* tetragonal BaAg₂P₂ (barium silver phosphide) (space group I4/mmm): TM electronic density of states near the Fermi level (within about 0.2 eV) 0.301 states/eV per atom